DFT results

| Crystal | Case | Method | Remark | C 1s XPS binding energy referred to the vacuum level of the surface before adsorption and calibrated to a single measured peak [eV] |
|---|---|---|---|---|
| amorphous SiO₂ surface with Si-CH₃ species at an areal density of 4.1 nm⁻² | C atom (in C4F5; bonded to 2 F and 2 C) of reacted hexafluorobutadiene (split into C5H3F5 (with CH3 from the slab, with no bond to the surface) and F (on Si)), surface coverage 0.69 nm⁻² | HSE06 ΔSCF on r²SCAN+rVV10 geometries | its lab check passed, but had no case like this; one small patch, and a learned potential made the glass; other products may be lower | 295.71 |